Calculated properties

According to HSE06 ΔSCF on r2SCAN geometries, an O atom (of a hydroxyl; neighbours Ga at 1.91 Å (which has 4 O), Ga at 2.27 Å (6 O), In at 2.59 Å (6 O); H at 0.994 Å; 0.99 Å from the defect) at an O vacancy holding two H (charge +2; as one H on metal and a hydroxyl; the missing O was bonded to 2 In and 1 Ga; nearest metals Ga at 1.9 Å, In at 2.3 Å, In at 2.4 Å, In at 3.4 Å and Ga at 3.5 Å) in In-Ga-O in the amorphous phase (In:Ga at. ratio 1:2) (remark: a learned potential made the glass; includes a lasting rearrangement of the glass; without the cell's charged background, about 0.2 eV higher per unit of positive charge) has a XPS chemical shift ΔEb of the O 1s level relative to its mean in the defect-free film of 1.09 eV. According to LAK on r2SCAN geometries, a Zn atom (neighbours O at 1.94 and 2.02 Å; H at 1.58 Å; nearest metal Ga at 2.72 Å; 1.58 Å from the defect) at an O vacancy with one H 2.3 Å away (charge 0; as H on metal; the missing O was bonded to 1 Ga and 2 Zn; the metals nearest to the vacant site are Ga at 1.6 Å, Zn at 2.0 Å, Zn at 2.7 Å, Ga at 3.0 Å and Ga at 3.7 Å) in low-density amorphous structure of InGaZnO4 at 5.53 grams per cubic centimetre (remark: a learned potential made the glass; the structure isn't a minimum in HSE06; it may ionize in a larger cell; this form is never the stable one in HSE06) has a spin-up minus spin-down s-electron count in the atomic PAW sphere of -0.006 electrons, an on-site p spin magnetisation within the PAW radius of 0.039 electrons and a d-projected spin population within the atomic PAW sphere of 0.026 electrons. According to HSE06-D3(BJ)//r2SCAN+rVV10, the reaction GaCl(g) + NH2* → NH(GaHCl)* (insertion in a surface bond) at a surface Al atom on H-precovered AlN(0001), reaction site excepted (H-covered to 0.75 monolayer, next to an H-covered Al, 1.00 nm² periodic surface cell) (remark: not checked against measurements; other bonds change too; the surface rearranged as it relaxed) has a reaction energy from separated reactants to product of -1.90 eV. According to RPBE ΔSCF on r2SCAN+rVV10 geometries, an N atom (in NH2; bonded to 2 H, and to 2 Rh of the surface) of the adsorbed product of the step NH3 → NH2* + H* (NH3 dissociates at a bond to H) on clean Rh(111) (coverage 1.01 × 10¹⁴ cm⁻²) (remark: the product may have lower forms) has a binding energy of the N 1s photoemission line (zero at the Fermi level, calibrated using one measured line) of 398.12 eV. According to r2SCAN on r2SCAN+rVV10 geometries, a Cl atom (bonded to Mo) of intact adsorbed MoCl5 on clean Al(111) (coverage 0.91 × 10¹⁴ cm⁻²) (remark: may be in another magnetic state; a charge-transfer final state, so the main line may lie higher) has an atoms-in-molecules (AIM) charge on Cl with the core vacancy present and its charge counted of 0.01 e and a screening electrons gained by the adsorbate with the core hole (Bader count, which overstates charge transfer) of 0.83. At the r2SCAN level, a Ga atom (with a share of the trapped electrons; neighbours O at 1.88, 1.88 and 1.95 Å; nearest metal Ga at 2.50 Å; 1.79 Å from the defect) at an O vacancy with one H 2.3 Å away (charge -1; as H on metal; the missing O was bonded to 2 Ga and 1 Zn; the metals nearest to the vacant site are Ga at 1.6 Å, Ga at 1.8 Å, Zn at 2.5 Å, Zn at 2.9 Å and Zn at 3.3 Å) in Ga-Zn-O in the amorphous phase (Ga:Zn at. ratio 1:5) (remark: such values missed their lab check; a learned potential made the glass; metals trap two of the electrons, and in HSE06 such forms are almost never as stable as charge +1) shows a C_Q (e²qQ/h) of ⁷¹Ga of -17.1 MHz and an EFG asymmetry parameter η of 0.33. At the r2SCAN with semicore states level, an O atom (bonded to 1 In, 2 Ga and 1 Zn at 1.88 to 2.40 Å) in amorphous phase of In-Ga-Zn-O with 1:4:1 cation stoichiometry (quenched structure 5, no defects) (remark: such values missed their lab check; a learned potential made the glass) shows a ¹⁷O quadrupolar coupling constant C_Q of -4.16 MHz. At the ωB97M-V//ωB97X-D3(BJ) level, gaseous Co(vtms)(CO)2(NO) (name: dicarbonyl(nitrosyl)(vinyltrimethylsilane)cobalt) (remark: spin-contaminated) shows a cobalt 3d content of the orbital containing the added electron in the relaxed negative ion of 39 %, a nitrogen 2p content of the orbital containing the added electron in the relaxed negative ion of 25 %, a carbon 2p content of the orbital containing the added electron in the relaxed negative ion of 16 %, an oxygen 2p content of the orbital containing the added electron in the relaxed negative ion of 13 % and an excess-electron orbital RMS radius (optimised anion) of 1.8 angstrom. According to RPBE ΔSCF on r2SCAN+rVV10 geometries, a Hf atom (bonded to 3 N and 5 C) of intact adsorbed HfCp(NMe2)3 on clean Pt(111) (coverage 0.94 × 10¹⁴ cm⁻²) (remark: not checked against measurements; less sure for a transition metal in a compound) has a core-level Hf 4f7/2 binding-energy shift (relative to Hf bonded to 3 N and 5 C in gaseous HfCp(NMe2)3, after adding the adsorbate-free surface's work function) of 1.31 eV. According to HSE06 on r2SCAN geometries, an O atom (bonded to 2 In, 1 Ga and 1 Zn; 2.94 Å from the defect) at interstitial H (charge +1; as a hydroxyl; nearest metals Ga at 2.3 Å, Ga at 2.6 Å, In at 2.6 Å, In at 3.0 Å and Ga at 3.0 Å) in amorphous In-Ga-Zn oxide (In:Ga:Zn = 2:3:1) (remark: such values missed their lab check; a learned potential made the glass) has a ¹⁷O quadrupolar coupling constant C_Q of -2.38 MHz. At the transition-state theory on r2SCAN+rVV10 level, a single Mn adatom on Au(100) (remark: this method missed its lab check on barriers; the prefactor is assumed, and may be tenfold off) shows a per-path rate constant for adatom exchange with a surface atom at 25 °C of 6.2e+08 s⁻¹, a per-path rate constant for adatom exchange with a surface atom at 100 °C of 3.7e+09 s⁻¹, a per-path rate constant for adatom exchange with a surface atom at 250 °C of 2.8e+10 s⁻¹ and a per-path rate constant for adatom exchange with a surface atom at 400 °C of 8.6e+10 s⁻¹. According to HSE06, the oxygen vacancy with added NH near the interface of monoclinic HfO2(001) on amorphous SiO2 (6.2 Å into the a-SiO2 from interface 1) (remark: one site in one model; includes a wider rearrangement of the stack; not checked against measurements) has a passivation reaction energy (negative if exothermic) exchanging atoms with N2 molecules and H2 molecules (Fermi level at mid-gap of monoclinic HfO2) of -0.48 eV and a passivation reaction energy (negative if exothermic) from NH3, releasing H2 (Fermi level at mid-gap of monoclinic HfO2) of 0.63 eV. At the HSE06 level, substitutional In on the Al site near the amorphous Al2O3/bixbyite In2O3(001) interface (1.7 Å from interface 1 in a-Al2O3, coordinated by 4 O) (remark: one site in one model; shallow levels aren't counted) shows a lowest-energy charge state throughout the gap of In2O3 (bixbyite) of 0.00 e. At the PBEsol ΔSCF on r2SCAN geometries level, an O atom (bonded to 2 Si at 1.64 to 1.75 Å and 1 Ti at 2.18 Å; 3.3 Å from the defect's centre; 2.1 Å into the amorphous SiO2 from the electrode's outer plane) at F on O's site (2.0 Å into the amorphous SiO2 from the electrode's outer plane) in a stack of TiN(001)–amorphous SiO2–TiN(001) junction with O added at an areal density of 1.7 nm⁻² (remark: atoms' shifts narrowly missed their lab check; one small model of the interface; the shift's zero is unsure by a few tenths of an eV) shows a ΔEB(O 1s) relative to the mean EB 3 to 5.5 Å from the metal in amorphous SiO2 without the defect of 0.01 eV, an initial-state term of ΔEB(O 1s) relative to the mean EB at 3–5.5 Å from the metal in defect-free amorphous SiO2 of 0.80 eV and a core-hole screening contribution to the O 1s binding energy shift, referenced to the average over sites 3–5.5 Å from the metal in defect-free a-SiO2 of -0.79 eV. At the r2SCAN ΔSCF level, an O atom (of a hydroxyl; neighbours In at 2.21 Å (which has 6 O), In at 2.27 Å (5 O); H at 0.970 Å; 0.97 Å from the defect) at interstitial H (charge -1; as a hydroxyl; nearest metals Zn at 2.3 Å, In at 2.5 Å, In at 2.7 Å, In at 2.8 Å and In at 2.9 Å) in In-Zn-O in the amorphous phase (In:Zn at. ratio 2:1) (remark: a learned potential made the glass; it may ionize in a larger cell; metals trap two of the electrons, and in HSE06 such forms are almost never as stable as charge +1; without the cell's charged background, about 0.2 eV higher per unit of positive charge) shows a XPS chemical shift ΔEb of the O 1s level relative to its mean in the defect-free film of 1.10 eV. According to PW6B95-D3(BJ)//ωB97X-D3(BJ), the reactant complex of the gas-phase protolysis W((CH3)3CN)2(N(CH3)2)2 + HCOOH → W((CH3)3CN)2(N(CH3)2)(HCOO) + HN(CH3)2 (spin-zero state) (remark: not checked against measurements) has a H_rel (298 K, separated reactants as zero) of -34.3 kJ mol⁻¹.